First-principles data

cubic palladium diselenide (PdSe2) in Pa-3, at 2 GPa by HSE -> calculated band-gap energy 0.00 eV [expt.: PdSe2 (Pbca) at ambient pressure: band gap = 0.4 eV (thermal gap)]
tetragonal Nb5Au3 in P4/mmm by r²SCAN -> E_form -0.14 eV atom⁻¹